Formula & Theory & Remark & Hill Young's modulus E$_{H}$ [GPa] & Elastic modulus C$_{11}$ [GPa] & ν (Hill average) & Polycrystalline longitudinal sound velocity [km/s] & measured \\
\hline
Ni & DFT-PBEsol & doubtful & 275.1 & 313.4 & 0.299 & 6.264 & Young's modulus = 210 GPa (approximate), C11 = 250.8 GPa (fcc, single crystal, 300 K), Poisson's ratio = 0.31 (fcc), longitudinal speed of sound = 5.79 km/s \\